Calculated properties

CsGaSi3P4 (space group P21/m)
functional: HSE06
calculated least direct gap: 2.34 eV
calculated band gap with spin-orbit coupling: 2.10 eV

ordered BeSe0.25S0.75 (space group P63mc)
functional: HSE06
calculated least direct gap: 4.60 eV
density: 2.93 g/cm³
energy above competing phases: 16 meV/atom

Zn4In3Al3Sb2N12 (space group P1)
functional: r2SCAN+rVV10
calculated least direct gap: 1.07 eV

AgTaS3 (space group Cmcm)
functional: HSE06
calculated least direct gap: 0.81 eV

Zn4Ga3Al5O16 (space group P2)
functional: HSE06
calculated least direct gap: 5.35 eV
calculated band gap with spin-orbit coupling: 5.31 eV
density: 5.24 g/cm³
energy above competing phases: 5 meV/atom

Ge2As2S6ClF (space group Cm)
functional: HSE06+D3
calculated least direct gap: 2.92 eV
calculated band gap with spin-orbit coupling: 2.92 eV
density: 2.95 g/cm³
energy above competing phases: 64 meV/atom

RbMo3O9 (space group C2)
functional: HSE06
calculated least direct gap: 2.50 eV
calculated band gap with spin-orbit coupling: 2.47 eV
density: 3.35 g/cm³
energy above competing phases: 69 meV/atom

TlGeF3 (space group R3m)
functional: HSE06
calculated least direct gap: 3.81 eV